DFT results

Q: What does DD-PBE0 on HSE06 geometries give for the Ga_Al–S_N pair in wurtzite AlN (charge 0, spin 1/2, about Cs symmetry, nucleus: N with 3 Al at 1.85 to 1.89 Å and 1 Ga at 1.96 Å, 1.96 Å from the atom with the most spin, mean of 2 alike)?
A: The ¹⁴N isotropic hyperfine coupling constant is 48.7 MHz, the nitrogen-14 anisotropic hyperfine parameter (A∥ − a)/2 is 3.97 MHz, the ¹⁴N quadrupole coupling constant e²qQ/h is 0.95 MHz and the net unpaired spin inside the atomic Voronoi polyhedron is 0.091 electrons.